r2SCAN run on a-InGaZnO (In:Ga:Zn = 1:1:2), In atom (bonded to 4 O; 3.83 Å from the defect) at interstitial H (charge -1; as a hydroxyl; nearest metals Zn at 2.3 Å, Zn at 2.4 Å, In at 2.5 Å, Zn at 2.8 Å and Zn at 3.1 Å) (remark: such values missed their lab check, which had only other elements; a learned potential made the glass; metals trap two of the electrons, and in HSE06 such forms are almost never as stable as charge +1; the sign means little, as η is near 1) finished: ¹¹⁵In nuclear quadrupole coupling constant (C_Q) = -320 MHz, electric-field-gradient (EFG) asymmetry η = 0.99
HSE06 on r²SCAN geometries run on amorphous In-Ga mixed oxide with a molar In-to-Ga ratio of 1:1, In atom (bonded to 6 O at 2.12 to 2.55 Å), defect-free, quenched sample 1 (remark: such values missed their lab check, which had only other elements; a learned potential made the glass) finished: ¹¹⁵In nuclear quadrupole coupling constant (C_Q) = -211 MHz
HSE06 on r²SCAN geometries run on a-InGaZnO4 obtained at a quenching rate of 270 K ps⁻¹, In atom (with a share of the trapped electrons; neighbours O at 2.22, 2.25, 2.25, 2.28 and 2.30 Å; nearest metal Ga at 2.92 Å; 1.92 Å from the defect) at an O vacancy (charge 0; the missing O was bonded to 1 In, 1 Ga and 2 Zn; nearest metals Ga at 1.5 Å, In at 1.9 Å, Zn at 2.2 Å, Zn at 2.5 Å and In at 3.5 Å) (remark: such values missed their lab check, which had only other elements; a learned potential made the glass) finished: ¹¹⁵In nuclear quadrupole coupling constant (C_Q) = -141 MHz, electric-field-gradient (EFG) asymmetry η = 0.27
HSE06 on r²SCAN geometries run on amorphous In-Zn oxide (In:Zn = 1:2), In atom (bonded to 6 O; 3.83 Å from the defect) at an O vacancy (charge +2; the missing O was bonded to 3 In and 2 Zn; nearest metals Zn at 2.2 Å, In at 2.4 Å, In at 2.4 Å, Zn at 2.4 Å and In at 2.6 Å) (remark: such values missed their lab check, which had only other elements; a learned potential made the glass) finished: ¹¹⁵In nuclear quadrupole coupling constant (C_Q) = 70 MHz
r2SCAN run on a-InGaZnO (In:Ga:Zn = 10:1:1), In atom (with a share of the trapped electrons; neighbours O at 2.12, 2.13, 2.15 and 2.35 Å; nearest metal Zn at 3.00 Å; 2.68 Å from the defect) at interstitial H (charge -1; as a hydroxyl; nearest metals In at 2.6 Å, In at 2.7 Å, In at 2.7 Å, In at 2.8 Å and In at 2.9 Å) (remark: such values missed their lab check, which had only other elements; a learned potential made the glass; it may ionize in a larger cell; metals trap two of the electrons, and in HSE06 such forms are almost never as stable as charge +1) finished: ¹¹⁵In nuclear quadrupole coupling constant (C_Q) = 136 MHz, electric-field-gradient (EFG) asymmetry η = 0.50
r2SCAN run on a-InGaZnO (In:Ga:Zn = 3:1:2), In atom (bonded to 5 O; 2.66 Å from the defect) at interstitial H (charge -1; as a hydroxyl; nearest metals Ga at 2.4 Å, In at 2.6 Å, In at 2.7 Å, Zn at 3.3 Å and In at 3.6 Å) (remark: such values missed their lab check, which had only other elements; a learned potential made the glass; it may ionize in a larger cell; metals trap two of the electrons, and in HSE06 such forms are almost never as stable as charge +1) finished: ¹¹⁵In nuclear quadrupole coupling constant (C_Q) = 98 MHz, electric-field-gradient (EFG) asymmetry η = 0.62
LAK on r²SCAN geometries run on amorphous In-Ga-Zn oxide (In:Ga:Zn = 2:1:3), In atom (bonded to 5 O; 3.75 Å from the defect) at an O vacancy holding one H (charge -1; as H on metal; the missing O was bonded to 1 In, 2 Ga and 1 Zn; nearest metals Ga at 1.3 Å, In at 1.7 Å, Zn at 2.7 Å, Ga at 3.1 Å and Zn at 3.3 Å) (remark: such values missed their lab check, which had only other elements; a learned potential made the glass; metals trap two of the electrons, and in HSE06 such forms are almost never as stable as charge +1) finished: ¹¹⁵In nuclear quadrupole coupling constant (C_Q) = -166 MHz
LAK on r²SCAN geometries run on amorphous In-Zn oxide (In:Zn = 2:1), In atom (bonded to 5 O at 2.07 to 2.20 Å), defect-free, quenched sample 1 (remark: such values missed their lab check, which had only other elements; a learned potential made the glass) finished: ¹¹⁵In nuclear quadrupole coupling constant (C_Q) = 139 MHz
HSE06 on r²SCAN geometries run on amorphous In-Ga oxide (In:Ga = 1:2), In atom (bonded to 6 O at 2.05 to 2.24 Å), defect-free, quenched sample 2 (remark: such values missed their lab check, which had only other elements; a learned potential made the glass; the sign means little, as η is near 1) finished: ¹¹⁵In nuclear quadrupole coupling constant (C_Q) = -189 MHz
LAK on r²SCAN geometries run on amorphous In2O3, In atom (bonded to 6 O at 2.11 to 2.30 Å), defect-free, quenched sample 3 (remark: such values missed their lab check, which had only other elements; a learned potential made the glass; the sign means little, as η is near 1) finished: ¹¹⁵In nuclear quadrupole coupling constant (C_Q) = -161 MHz
HSE06 on r²SCAN geometries run on amorphous In-Ga mixed oxide with a molar In-to-Ga ratio of 2:1, In atom (bonded to 5 O at 2.11 to 2.24 Å), defect-free, quenched sample 2 (remark: such values missed their lab check, which had only other elements; a learned potential made the glass; the sign means little, as η is near 1) finished: ¹¹⁵In nuclear quadrupole coupling constant (C_Q) = -196 MHz
HSE06 on r²SCAN geometries run on amorphous In-Ga oxide (In:Ga = 3:1), In atom (bonded to 6 O; 3.59 Å from the defect) at an O vacancy holding two H (charge 0; as two H on metals; the missing O was bonded to 1 In and 2 Ga; nearest metals Ga at 1.8 Å, In at 2.2 Å, Ga at 2.5 Å, Ga at 2.9 Å and Ga at 3.5 Å) (remark: such values missed their lab check, which had only other elements; a learned potential made the glass) finished: ¹¹⁵In nuclear quadrupole coupling constant (C_Q) = 237 MHz